[r²SCAN] Y-Ta-Ga compound YTa2Ga4 in I4/mmm, no. 139: electrons per atom (filled shells, Y 4d) = 2.2, band centre from the Fermi level (filled shells, Y 4d) = -2.32 eV, electrons per atom (filled shells, Ta 5d) = 4.1, band centre from the Fermi level (filled shells, Ta 5d) = -2.08 eV, electrons per atom (filled shells, Ga 4s) = 1.0, band centre from the Fermi level (filled shells, Ga 4s) = -7.06 eV
[r²SCAN] lanthanum rhodium palladium germanide La2Rh4PdGe3 in P-4m2, no. 115: colour CIELAB (L*) = 78, colour CIELAB (a*) = 1, colour CIELAB (b*) = 6, colour CIELAB (C*) = 7
[r2SCAN+rVV10] strontium gallium arsenide Sr3Ga2As4 in C2/c, no. 15: electron mass (along b) = 0.25 m_e, electron mass (at 15° from c) = 0.52 m_e, electron mass (at 15° from the normal to the bc plane) = 0.62 m_e
[r2SCAN+rVV10] potassium bismuth gallium iodide K2BiGaI6 in R3, no. 146: field gradient Vzz (Bi) = 0.79 ×10²¹ V/m², field gradient's asymmetry (Bi) = 0.00, quadrupole coupling size (Bi) = 8.02 MHz, highest NQR line (Bi) = 1.34 MHz, field gradient Vzz (Ga) = 0.39 ×10²¹ V/m², field gradient's asymmetry (Ga) = 0.00
[r²SCAN] Sc2MgZn3 in P-3m1: bulk modulus = 76 GPa
[r²SCAN] strontium lanthanum platinum boride SrLaPt8B2 in P6/mmm, no. 191: mean Bader charge (Sr) = 1.45 e, mean Bader charge (La) = 1.75 e, mean Bader charge (Pt) = -0.48 e, mean Bader charge (B) = 0.31 e
[r²SCAN] post-spinel NaRu2O4: resistivity times mean free path along worst axis = 578 ×10⁻¹⁶ Ω m²
[r²SCAN] lanthanum aluminum bromide La4Al5Br2 in Cmmm, no. 65: permittivity at 633 nm (ε1) = 2.6, permittivity at 633 nm (ε2) = 13